DFT results

DFT-r2SCAN gives Sc2PtSn in P4/mmm a reflectance (450 nm) of 46 %, a reflectance (550 nm) of 52 %, a reflectance (633 nm) of 56 % and a reflectance (650 nm) of 57 %.
r2SCAN+rVV10 predicts that monoclinic Nb2PdSe6 in No. 12 has a reflectance (450 nm) of 39 %, a reflectance (550 nm) of 38 %, a reflectance (633 nm) of 39 % and a reflectance (650 nm) of 39 %.
DFT-r2SCAN gives BaLaPt8B2 in P6/mmm a reflectance (450 nm) of 51 %, a reflectance (550 nm) of 55 %, a reflectance (633 nm) of 58 % and a reflectance (650 nm) of 58 %.
DFT-r2SCAN gives La12YAl3 in P4/mmm a reflectance (450 nm) of 68 %, a reflectance (550 nm) of 71 %, a reflectance (633 nm) of 70 % and a reflectance (650 nm) of 70 %.
DFT-r2SCAN predicts that tetragonal LaNiPdGa2 in No. 129 has a reflectance (450 nm) of 49 %, a reflectance (550 nm) of 57 %, a reflectance (633 nm) of 61 % and a reflectance (650 nm) of 62 %.
DFT-r2SCAN gives orthorhombic BaRh2AsP in No. 63 a reflectance (450 nm) of 35 %, a reflectance (550 nm) of 37 %, a reflectance (633 nm) of 40 % and a reflectance (650 nm) of 42 %.
DFT-r2SCAN predicts that YbPtSb in F-43m has a reflectance (450 nm) of 43 %, a reflectance (550 nm) of 39 %, a reflectance (633 nm) of 32 % and a reflectance (650 nm) of 30 %.
DFT-r2SCAN gives monoclinic SrNiZn in No. 12 a reflectance (450 nm) of 55 %, a reflectance (550 nm) of 55 %, a reflectance (633 nm) of 54 % and a reflectance (650 nm) of 53 %.
DFT-r2SCAN gives orthorhombic Ca2Pt5Be4 in No. 69 a reflectance (450 nm) of 60 %, a reflectance (550 nm) of 65 %, a reflectance (633 nm) of 66 % and a reflectance (650 nm) of 67 %.
DFT-r2SCAN predicts that monoclinic BaMg3Pb2 in No. 12 has a reflectance (450 nm) of 57 %, a reflectance (550 nm) of 55 %, a reflectance (633 nm) of 56 % and a reflectance (650 nm) of 56 %.
DFT-r2SCAN gives β-V2N in P-31m a reflectance (450 nm) of 55 %, a reflectance (550 nm) of 59 %, a reflectance (633 nm) of 59 % and a reflectance (650 nm) of 59 %.
DFT-r2SCAN gives tetragonal Fe2CoRh in No. 123 a reflectance (450 nm) of 56 %, a reflectance (550 nm) of 53 %, a reflectance (633 nm) of 53 % and a reflectance (650 nm) of 53 %.
DFT-r2SCAN gives L12 MgAg3 a reflectance (450 nm) of 56 %, a reflectance (550 nm) of 88 %, a reflectance (633 nm) of 96 % and a reflectance (650 nm) of 96 %.
DFT-r2SCAN gives hexagonal La3NiAl3Sn2 in No. 189 a reflectance (450 nm) of 52 %, a reflectance (550 nm) of 50 %, a reflectance (633 nm) of 53 % and a reflectance (650 nm) of 53 %.
DFT-r2SCAN predicts that monoclinic Pd7Sb3 in No. 12 has a reflectance (450 nm) of 47 %, a reflectance (550 nm) of 52 %, a reflectance (633 nm) of 56 % and a reflectance (650 nm) of 57 %.
DFT-r2SCAN gives tetragonal Li2La2Rh4B in No. 139 a reflectance (450 nm) of 53 %, a reflectance (550 nm) of 50 %, a reflectance (633 nm) of 49 % and a reflectance (650 nm) of 49 %.
DFT-r2SCAN gives cubic FeP3 in No. 204 a reflectance (450 nm) of 44 %, a reflectance (550 nm) of 41 %, a reflectance (633 nm) of 38 % and a reflectance (650 nm) of 38 %.
DFT-r2SCAN gives monoclinic Pd3PtBi4 in No. 8 a reflectance (450 nm) of 61 %, a reflectance (550 nm) of 64 %, a reflectance (633 nm) of 65 % and a reflectance (650 nm) of 64 %.
DFT-r2SCAN gives rhombohedral CoPd in No. 166 a reflectance (450 nm) of 67 %, a reflectance (550 nm) of 67 %, a reflectance (633 nm) of 68 % and a reflectance (650 nm) of 69 %.
DFT-r2SCAN gives tetragonal Mg2ZrAl in No. 123 a reflectance (450 nm) of 48 %, a reflectance (550 nm) of 50 %, a reflectance (633 nm) of 54 % and a reflectance (650 nm) of 53 %.
r2SCAN+rVV10 gives orthorhombic Y4BTe3 in No. 65 a reflectance (450 nm) of 28 %, a reflectance (550 nm) of 25 %, a reflectance (633 nm) of 28 % and a reflectance (650 nm) of 29 %.
DFT-r2SCAN predicts that tetragonal ZrTaV2Ge2 in No. 99 has a reflectance (450 nm) of 52 %, a reflectance (550 nm) of 54 %, a reflectance (633 nm) of 55 % and a reflectance (650 nm) of 55 %.
DFT-r2SCAN gives cubic V6RhAl in No. 200 a reflectance (450 nm) of 61 %, a reflectance (550 nm) of 67 %, a reflectance (633 nm) of 65 % and a reflectance (650 nm) of 65 %.
DFT-r2SCAN gives tetragonal Li4Tl3Pb in No. 139 a reflectance (450 nm) of 92 %, a reflectance (550 nm) of 93 %, a reflectance (633 nm) of 94 % and a reflectance (650 nm) of 94 %.